Sr3Ga3N5 (space group No. 2) was studied in HSE06, where its HSE06 lattice thermal conductivity in the a direction at room temperature from the phonon BTE equals 3.78 W/(m K), its b-axis lattice thermal conductivity at room temperature (HSE06, phonon BTE) equals 3.29 W/(m K), its component of the lattice thermal conductivity tensor along c at room temperature (DFT-HSE06, BTE) equals 3.83 W/(m K), its κ-weighted median phonon MFP (HSE06, BTE, 300 K) equals 70.0 nm, its isotopically pure mean κL at room temperature (HSE06, BTE) equals 3.54 W/(m K) and its 4-phonon scattering normalised by total scattering for heat-transporting modes at room temperature (phonon Boltzmann equation, HSE06 hybrid DFT) equals 9.2 %. The (102) surface of LiAgGa2Te4 (space group I-4) was studied in r2SCAN, where its surface energy σ equals 0.34 J/m². Within r2SCAN, CaSb3O6 (space group R-3) is found to have a volume per atom of 15.8 Å³/atom. Sc2RuAl3 (space group No. 194) was studied in r2SCAN (remark: the magnetic order is undecided), where its magnetic moment per atom equals 0.08 μ_B/atom. Cr3MnGa2 (space group No. 99) (no spin) was studied in r2SCAN, where its volume per atom equals 12.0 Å³/atom. Within AMSET (on r²SCAN's bands), MgHgZn2S4 (space group No. 121) is found to have an electron mobility in the photodiode of 133.9 cm²/Vs and a hole drift mobility in the photodiode of 13.1 cm²/Vs. Mo2Si4O7(PO4)4 (space group No. 2) was studied in r²SCAN+U, where its calculated min. direct gap equals 2.88 eV and its calculated band gap in the presence of spin-orbit coupling equals 2.87 eV. MgZnTeS (space group R3m) was studied in r²SCAN+rVV10, where its elastic shear modulus equals 22 GPa and its Young's modulus E equals 57 GPa. Within MPB, on r²SCAN with the gap of HSE06, perovskite SrBiO3 is found to have a shortest wavelength with anomalous dispersion in a waveguide of 1151 nm. Within r2SCAN, Sr2Rh3Sn (space group No. 166) is found to have a vF (rms) of 4.60 10⁵ m/s, a plasma frequency along the a axis of 3.51 eV, an ωp,b of 3.51 eV and a c-axis plasma frequency of 4.51 eV. YScAl (space group No. 194) was studied in r²SCAN, with independent particles, where its film k at 193 nm equals 2.37, its n_film(193 nm) equals 1.36 and its layer thickness d (OD = 3, λ = 193 nm) equals 46 nm. B2 ZrRu was studied in r2SCAN, where its elastic shear modulus equals 89 GPa and its Young's modulus E equals 231 GPa.